GAM predicts that a neutral Zr-on-Co antisite in Zr3Co2In3 (P31m) (24-atom cell) has a density of electronic states g(E) within roughly 0.4 eV on either side of the Fermi level of 0.770 states/eV per atom.